{"formula": "(101)-oriented tetragonal Cs2V5O13 surface", "sg": "I4mm, tetragonal", "case": "outermost layer half a plane of O, subsurface O, from the bulk band edges", "xc": "r2SCAN+U", "E_vac − E_VBM [eV]": 5.62}